| crystal | system | functional | remark | result |
|---|---|---|---|---|
| amorphous SiO2 with 4.1 OH per nm² | (dimethylamino)dimethyl(octyl)silane adsorbed, 2.90 nm² cell | ωB97M-V//r2SCAN+rVV10 | not checked against measurements; crowded by its periodic images; one patch of a glass that a learned potential made; the slab has a lower form | adsorption energy of the intact molecule, negative when bound -1.33 eV |
| reaction Ru(EtCp)* → Ru* + (EtCp)* on Al-terminated RuAl(100) | - | r2SCAN+rVV10//rev-vdW-DF2 | this method puts whole depositions too far uphill | ΔEr (each adsorbed species calculated separately) 1.82 eV |
| Si(100)-(2×1) with one OH and one H coadsorbed on each dimer in a non-alternating arrangement along the row | surface Si atom (bonded to O and 2 Si, and to N of the adsorbate; 1.4 Å below the adsorbate-free surface's top heavy atom) beside reacted Sn(NMe2)4 (split into C6H19N3Sn (with H from the slab, on Si) and C2H6N (on Si)), coverage 0.85 × 10¹⁴ cm⁻² | r2SCAN ΔSCF on r2SCAN+rVV10 geometries | its lab check passed, but had no case like this; other products may be lower | Si 2p3/2 BE (vs. E_vac of the adsorbate-free surface, one-point calibration to experiment) 104.97 eV; EB(Si 2p3/2) − EB(substrate Si 2p3/2) 1.40 eV; Si 2p3/2 initial-state shift vs. the substrate line 0.76 eV; ΔBE_final(Si 2p3/2) vs. substrate peak 0.64 eV |
| a-InGaZnO₄ | Zn atom (neighbours O at 2.08, 2.13, 2.15 and 2.15 Å; H at 1.58 Å; nearest metal Zn at 2.73 Å; 1.58 Å from the defect) at an O vacancy holding one H (charge -1; as H on metal; the missing O was bonded to 1 In and 3 Zn; nearest metals In at 1.4 Å, Zn at 2.2 Å, Zn at 2.4 Å, Zn at 3.0 Å and In at 3.2 Å) | r²SCAN | such values missed their lab check; a learned potential made the glass; metals trap two of the electrons, and in HSE06 such forms are almost never as stable as charge +1; includes a lasting rearrangement of the glass | ⁶⁷Zn quadrupole coupling constant (C_Q) -23.4 MHz; electric field gradient asymmetry parameter 0.82 |
| amorphous multicomponent oxide with In, Ga and Zn cations in a mole ratio of 4:1:1 | O atom (neighbours In at 2.07 Å (which has 5 O), In at 2.08 Å (5 O), In at 2.14 Å (6 O); 2.42 Å from the defect) at an O vacancy (charge +1; the missing O was bonded to 3 In and 1 Zn; nearest metals In at 2.0 Å, In at 2.3 Å, Zn at 2.4 Å, In at 2.4 Å and Zn at 3.2 Å) | HSE06 on r2SCAN geometries | a learned potential made the glass; it may ionize in a larger cell; this form is never the stable one in HSE06 | spin-up minus spin-down s-electron count in the atomic PAW sphere 0.006 electrons; p spin population ρp inside the atom's PAW sphere 0.035 electrons |
| Hf₀.₅Zr₀.₅O₂ in the tetragonal P42/nmc phase | coherent with the (001) plane of the polar phase at -2% biaxial strain, in its own most stable orientation, one SQS supercell (Hf₁₆Zr₁₆O₆₄) | LDA | the same calculation in r2SCAN+rVV10 missed its lab check | energy relative to the polar o-phase (Pca2_1) film 29.5 meV per formula unit |
| hydrogenated amorphous silicon nitride (SiN:H) with 20% H (modelled as Si44N62H26) | reaction Si-H + H2O → Si-OH + H2 of one molecule with one Si-H bond, at one 1.48 Å bond picked for a low product, with the attacked Si bonded to 1 H and 3 N, and the leaving H to 1 Si, at the transition state | r2SCAN+rVV10 | the glass is a bond-switching model | imaginary frequency (rest of the glass fixed) 1082 cm-1; separation between the Si under attack and the departing H 1.73 Å; Si–O_mol distance at the attacked Si 1.97 Å; O–H distance (O from the molecule, H the transferred atom) 1.22 Å; separation between the leaving and transferred hydrogen atoms 1.01 Å |
| hydroxyl-covered monoclinic HfO₂(-111) with OH densities of 2.3 nm⁻² (terminal) and 2.3 nm⁻² (bridging) | S atom (bonded to H and C, and to Hf of the surface; donating an H bond to O) of intact adsorbed PhSH, coverage 0.76 × 10¹⁴ cm⁻² | HSE06 ΔSCF on r2SCAN+rVV10 geometries | its lab check passed, but had no case like this | S 2p3/2 BE (vs. E_vac of the adsorbate-free surface, one-point calibration to experiment) 168.39 eV |
| the (105)[010] symmetric tilt grain boundary in C11b WSi2 | - | r2SCAN + Landauer transport | this method missed its lab check on pure metals' clean boundaries; sensitive to the cell, as the crystal has few channels; may not be converged | area-specific resistance 7.77 fΩ m²; mean reflection coefficient for electrons 54.4 %; specific Landauer conductance (per unit area) 0.06997 ×10¹⁵ S/m² |
| bixbyite In₂O₃ | defect pair of tungsten on the indium site and a native oxygen interstitial (W_In–Oᵢ), charge +3, on the In site with 6 O at 2.13 to 2.23 Å, atom: In with 6 O at 2.08 to 2.39 Å, 3.4 Å from the defect | r2SCAN ΔSCF | such values missed their lab check, which had only other elements | indium 3d core-electron binding energy minus its value at the same site in the defect-free lattice 1.27 eV; In 3d XPS chemical shift vs. the mean of all indium sites in the defect-free crystal 1.28 eV; initial-state contribution to the In 3d core-level shift relative to the same site in the perfect crystal 1.30 eV; final-state term of the In 3d CLS (referenced to the equivalent site in the defect-free bulk) -0.03 eV |
| CoF⁻ + CO⁺ ion-pair channel of gas-phase CoF(CO) under electron impact | - | B2GP-PLYP-D3(BJ)//ωB97X-D3(BJ) | not checked against measurements | 0 K thermochemical limit for the reaction 14.98 eV |
| an adatom of C on free-standing monolayer h-BN | - | r2SCAN+rVV10 | the conduction band edge is a weakly bound state; such values missed their lab check | (0/+) defect level below the bottom of the conduction band 4.98 eV; (−/0) defect level below the bottom of the conduction band 2.31 eV; (2−/−) defect level below the bottom of the conduction band 0.06 eV |